First-principles data

Within r²SCAN+SOC, Cs (space group Im-3m) (r2SCAN structure) is found to have a ⟨vF⟩ of 6.34 ×10⁵ m/s. Within r²SCAN+SOC, Ni3InN (space group Pm-3m) (r2SCAN structure) is found to have a ⟨vF⟩ of 3.77 ×10⁵ m/s. Within r²SCAN, potassium hexaboride (KB6) (space group Pm-3m) (r2SCAN lattice parameters and atomic positions) is found to have a ⟨vF⟩ of 7.44 ×10⁵ m/s. Within r²SCAN, LaOs2 intermetallic (space group P63/mmc) (r2SCAN lattice parameters and atomic positions) is found to have a ⟨vF⟩ of 3.51 ×10⁵ m/s. Nb3Si2 (niobium silicide) (space group P4/mbm) (r2SCAN lattice parameters and atomic positions) was studied in LAK, where its ⟨vF⟩ equals 4.49 ×10⁵ m/s. A15 Mo3Sn (r2SCAN lattice parameters and atomic positions) was studied in LAK, where its ⟨vF⟩ equals 5.99 ×10⁵ m/s. AuCu3-type YIn3 (space group Pm-3m) (r2SCAN structure) was studied in LAK, where its ⟨vF⟩ equals 9.73 ×10⁵ m/s. HfRhGe (hafnium rhodium germanide) (space group P-62m) (r2SCAN lattice parameters and atomic positions) was studied in LAK, where its ⟨vF⟩ equals 3.31 ×10⁵ m/s. Heusler AlNbNi2 (r2SCAN lattice parameters and atomic positions) was studied in r²SCAN (remark: the lattice has imaginary phonons at 295 K in one or more functionals), where its ⟨vF⟩ equals 3.88 ×10⁵ m/s. Li2PdGa (space group F-43m) (r2SCAN structure) was studied in LAK, where its ⟨vF⟩ equals 9.94 ×10⁵ m/s. CaPt2Ge2 (calcium platinum germanide) (space group P4/nmm) (r2SCAN lattice parameters and atomic positions) was studied in r²SCAN+SOC, where its ⟨vF⟩ equals 5.98 ×10⁵ m/s. Au3In2 (space group P-3m1) (r2SCAN structure) was studied in r²SCAN+SOC (remark: the lattice has imaginary phonons at 295 K in one or more functionals), where its ⟨vF⟩ equals 11.8 ×10⁵ m/s.